Calculated properties

[PBE] tetragonal Mo2NiB [I-4]: net magnetic moment = 0.00 μB per atom
[HSE06] cubic manganese selenide [Fm-3m] (remark: not the ground state): net magnetic moment = 2.49 μB per atom
[PBEsol] tetragonal MnFeCo6 [P4/mmm]: net magnetic moment = 1.62 μB per atom
[PBE] cubic perovskite potassium nickel trifluoride, -1.2% [110] uniaxial strain: net magnetic moment = 0.00 μB per atom
[LAK] rhombohedral Li2NbOsO6 [R3]: net magnetic moment = 0.00 μB per atom
[LAK] TiCo2Al2 [I4/mmm], +2% biaxial strain in the (001) plane: net magnetic moment = 0.69 μB per atom
[PBE] trigonal RhCo [P-3m1], -1% [11-20] uniaxial strain: net magnetic moment = 0.00 μB per atom
[PBEsol] tetragonal Nd2BiO2 [I4/mmm], biaxially strained by -1% in the (001) plane: net magnetic moment = 1.23 μB per atom
[PBE+U] rhombohedral LuMn3B4O12 [R32]: net magnetic moment = 0.60 μB per atom
[PW91] monoclinic Fe2Co2Pd3Ni [P2/m], biaxially strained by -0.8% in the (001) plane: net magnetic moment = 1.43 μB per atom
[HSE06] hexagonal cesium manganese iodide [P63/mmc], biaxially strained by +2% in the (0001) plane: net magnetic moment = 0.00 μB per atom
[PBE+U] hexagonal GdPtAu3B [P6/mmm]: net magnetic moment = 1.24 μB per atom
[PBE+U] tetragonal Eu2PtNi4B3 [P4/mbm]: net magnetic moment = 1.41 μB per atom
[PBEsol] tetragonal Fe3Co3Zn2C2 [P4mm], biaxially strained by -1% in the (001) plane: net magnetic moment = 0.51 μB per atom
[LDA] rhombohedral iron(II) sulfide [R-3m]: net magnetic moment = 0.00 μB per atom
[PBE] hexagonal ordered Ba0.5Sr0.5MnO3 [P-6m2] (remark: not the ground state): net magnetic moment = 0.60 μB per atom